LiCd2InSe4 (I-42m, #121), +3% biaxial strain in the (001) plane, other dimensions held / vdW-DF / me* 0.14 m_0